Crystal & Symmetry & Functional & Remark & Magnetic moment [μB per atom] \\
\hline
Cu12O16P3Ru & Cm & r²SCAN & the magnetic order is undecided & 0.0 \\
ferroelectric Bi2O9SrTa2 & - & r²SCAN & - & 0.0 \\
AcIr2Zn4 intermetallic & P4_2/mnm & r²SCAN & - & 0.0 \\
HfTi2Mn & F-43m & r²SCAN & - & 0.3 \\
Y2Co2In intermetallic & Immm & r²SCAN & the magnetic order is undecided & 0.4 \\
TaRh intermetallic & P4/mmm & GGA-PBEsol & - & 0.0 \\
yttrium beryllium sulfide (Y5BeS4) & I4/m & r²SCAN & - & 0.0 \\
Ra2La2O5 & Cmce & HSE & - & 0.0 \\
Ag3Ge3P6Sn2 & I-43m & r²SCAN & - & 0.0 \\
HfTi2O6 & C2/m & r²SCAN+rVV10 & - & 0.0 \\
F6SbTe2 & P-1 & HSE06+D3 & - & 0.0 \\
AsCuTe & Pnma & GGA-PBEsol & - & 0.0 \\
LaMn4Si2 & Cmmm & GGA-PBEsol & - & 0.0 \\
C20F28MgN2 & P-1 & r²SCAN+rVV10 & - & 0.0 \\
ILaS & Pbca & r²SCAN & - & 0.0 \\
Ca3MnNi4O32S8 & C2/m & r²SCAN+U & the magnetic order is undecided & 0.0 \\
AsSb3Te6 & P2_1/m & HSE06+D3 & - & 0.0 \\
hafnium zirconium nitride (HfZr4N4) & I4/m & r²SCAN & - & 0.0 \\
AgCd2GaTe2S2 & Cm & r²SCAN+rVV10 & - & 0.0 \\
Heusler Cu2InTb & - & r²SCAN & 4f moments left out & 0.0 \\
double perovskite BiLaO6Sr2 & - & r²SCAN & - & 0.0 \\
C32MgSi31V64 & P-6m2 & GGA-PBEsol & - & 0.0 \\
indium tantalum sulfide (In31TaS32) & Cm & r²SCAN & the magnetic order is undecided & 0.0 \\
Sc2MgN & P63/mmc & r²SCAN & - & 0.0 \\